Calculated properties

Li2MgCdP2 [P-4m2]
functional: sX-LDA
calculated energy gap: 1.69 eV

H₉Li₂MgNi₃ [P3̄m1], (0001) in-plane biaxial strain of -1.5%
functional: PBEsol
density of states within about 0.4 eV of the Fermi energy: 0.132 states/eV per atom
energy difference ΔE with respect to the unstrained lattice: 1.937 meV/atom
mean in-plane stress (negative in compression): -2.839 GPa

NbS₈Ta₅ [Pm], under an applied pressure of 4.5 GPa
functional: r2SCAN
maximum first-shell Ta–neighbour separation r_max: 2.835 Å
ΔV/V0: -4.182 %

FeCo2Ni2Pt [Cm]
functional: PET-OMat-S (machine-learned potential)
E_f: -0.09 eV per atom

AgCuGa₄Pt₂ [Pm], in the Pt₂AgAuGa₄ lattice
functional: HSE06
calculated energy gap: 0.00 eV

BF2 [P21/c]
functional: rev-vdW-DF2
median optical transition energy: 12.73 eV

Te₄Ti₅ [I4/m], under an applied pressure of 0.5 GPa
functional: PBEsol
density of states within about 0.2 eV of the Fermi energy: 0.730 states/eV per atom

S₃Ti [P2₁/m], shear strain of +3% between the [010] and [001] directions
functional: MACE-MPA-0+D3(BJ) (machine-learned potential)
remark: doubtful
energy difference ΔE with respect to the unstrained lattice: 1.266 meV/atom
stress in shear: 0.795 GPa

S₅Se₂TeZn₈ [P3m1], (0001) in-plane biaxial strain of -1.5%
functional: HSE06
calculated energy gap: 1.07 eV

L12 FeNi₃
functional: r2SCAN
second-order elastic constant C12: 166.9 GPa
second-order elastic constant C44: 148.3 GPa
maximum site-projected spin moment: 3.212 Bohr magnetons
Poisson's ratio νH in the Hill approximation: 0.282
longitudinal wave velocity of the polycrystalline aggregate: 6.332 km/s
S-wave velocity of the polycrystalline material: 3.489 km/s
measured: C12 = 148 GPa (298 K), C44 = 124 GPa (298 K), ordered moment = 2.97 μB (Cu3Au type (L1_2), for Fe, 298 K, neutron diffraction and magnetization)

CrZn [Pm3̄m]
functional: r2SCAN
density of states within about 0.4 eV of the Fermi energy: 0.560 states/eV per atom
maximum site-projected spin moment: 3.739 Bohr magnetons

Ni₂Si₃W [Pmc2₁], (100) in-plane biaxial strain of -1.5%
functional: r2SCAN
maximum first-shell W–neighbour separation r_max: 2.818 Å
strain along the (100) plane normal: 1.295 %

AgAuZr₆ [Pm3̄]
functional: r2SCAN
calculated energy gap: 0.00 eV

NbSi [Amm2]
functional: r2SCAN
density: 6.305 g/cm^3
mean nearest-neighbour distance: 2.631 Å
cell length a: 3.898 Å
lattice parameter b: 3.371 Å
lattice parameter c: 4.849 Å
d_min(Nb–any atom): 2.631 Å

Cd₃N [P6̄m2]
functional: r2SCAN
density of states within about 0.2 eV of the Fermi energy: 0.512 states/eV per atom
average band velocity magnitude at EF: 5.064 10⁵ m/s

stibnite S₃Sb₂ [Pnma]
functional: HSE06+D3(BJ)
calculated minimum direct band gap: 1.982 eV
measured: smallest direct gap = 1.72 eV (single crystal, direct, optical absorption)

HfO₂TiZr₂ [P1], under an applied pressure of 3 GPa
functional: HSE06
mean atomic volume: 14.6 Å³/atom

calcite-type InBO3 [R-3c], +2% uniaxial strain along [1-100]
functional: HSE06@PBE
calculated minimum direct band gap: 5.000 eV

AuInTi₆ [Pm3̄], under an applied pressure of 1.5 GPa
functional: HISS
calculated energy gap: 0.00 eV

U4B3C5 [Pmm2], +3.6% uniaxial strain along [100]
functional: SG4
density of states within about 0.4 eV of the Fermi energy: 1.237 states/eV per atom

Y2MgAl [P4/mmm]
functional: PBEsol
remark: without LO-TO splitting
highest-frequency Γ mode without LO–TO splitting: 238 1/cm

BaCu₂Si₂Y [P3̄m1]
functional: PBEsol
E_f: -0.51 eV per atom

CaHfN₂O₈ [P3̄]
functional: HSE06
density: 4.721 g/cm^3
mean nearest-neighbour distance: 1.520 Å
cell length a: 4.590 Å
lattice parameter c: 7.223 Å
Ca-site bond length averaged over the 12 nearest neighbours: 2.735 Å

ZrTi2SnTe8 [P2]
functional: rev-vdW-DF2
E_f: -0.57 eV per atom

Ni2Cu7Sn3 [P3m1]
functional: PBEsol
mean atomic volume: 13.5 Å³/atom

As₂CdRb₄ [R3̄m], in the K₄CdAs₂ lattice
functional: GW (G0W0@HSE06)
calculated minimum direct band gap: 2.015 eV

As₂GaIn [P3m1]
functional: PBEsol
mean atomic volume: 25.5 Å³/atom

BaGe₂O₆Zn [R3̄]
functional: PBEsol+D3(BJ)+U
mean atomic volume: 13.6 Å³/atom

SrCaCu4O6 [P21/m]
functional: SevenNet-l3i5 (machine-learned potential)
modulus of rigidity (Hill average): 22.17 GPa
aggregate Young's modulus Y (VRH): 58.23 GPa
Poisson's ratio νH in the Hill approximation: 0.313
longitudinal wave velocity of the polycrystalline aggregate: 4.146 km/s
S-wave velocity of the polycrystalline material: 2.162 km/s
elastic Debye temperature θD: 299.2 K

MnPt4Ni5 [P4/m]
functional: WC
remark: doubtful: it includes the strain energy of another functional's geometry
E_f: -0.12 eV per atom

AgGaTe2 [I-42d], +0.5% biaxial strain in the (001) plane
functional: HSE06
calculated energy gap: 1.18 eV
measured: unstrained AgGaTe2 (chalcopyrite, I-42d): band gap = 1.32 eV (300 K)

CeGe₂MnNi [I4̄m2]
functional: r²SCAN+SOC
magnetization M: 0.92 μB per atom